Fe3Ni [P4/mmm] / r2SCAN / mass density: 8.11 g/cm3 / energy relative to competing phases: 25 meV atom⁻¹ / cohesive energy: 4.70 eV per atom / total DOS at the Fermi energy: 0.56 per eV per atom
RbAlMo2O8 [P-3m1] / r2SCAN / mass density: 3.58 g/cm3 / cohesive energy: 5.64 eV per atom